Calculated properties

Calculations on a neutral Al antisite on the As site (Al_{As}) (site 2 of 6) in InGaAl4As6 (P3m1, trigonal) (48-atom cell, μi = μi(pure element)) with r2SCAN+D3(BJ) (remark: doubtful) yield a formation energy of 3.91 eV.
With r2SCAN+D3(BJ), we obtain for a neutral He interstitial defect (He_{i}) in Ba3PtAs4 (Immm, orthorhombic) (40-atom cell, μi = μi(pure element)) a formation energy of 0.31 eV.
With r²SCAN, we obtain for a neutral In antisite on the Na site (In_{Na}) in NaCd2InS4 (I-42m, tetragonal) (32-atom cell, μi = μi(pure element)) a formation energy of 2.67 eV.
With WC, we obtain for a neutral Al-on-Ni antisite in Heusler HfNi2Al (Fm-3m) (32-atom cell, from the pure elements) (remark: doubtful: it includes the strain energy of another functional's geometry) a formation energy of 0.96 eV.
Calculations on a neutral missing Y atom (V_{Y}) (next to 5 Ga and 3 Zn) in Y3ZnGa2 (P-3m1, trigonal) (36-atom cell, μi = μi(pure element)) with HSE (remark: doubtful: it includes the strain energy of another functional's geometry) yield a formation energy of 2.06 eV.
Calculations on a neutral missing Zr atom (V_{Zr}) in HfZrC (P3m1, trigonal) (27-atom cell, μi = μi(pure element)) with mBEEF (remark: doubtful: it includes the strain energy of another functional's geometry) yield a formation energy of 4.49 eV.
With HSE, we obtain for a neutral Ti antisite on the Al site (Ti_{Al}) (site 2 of 3) in TiRh4Al3 (P4/mmm, tetragonal) (32-atom cell, μi = μi(pure element)) (remark: doubtful: it includes the strain energy of another functional's geometry) a formation energy of 1.17 eV.
Calculations on a neutral missing W atom (V_{W}) (site 1 of 2) in TaNbW2Co12 (P3m1, trigonal) (48-atom cell, μi = μi(pure element)) with PET-OMat-S (machine-learned potential) yield a formation energy of 3.73 eV.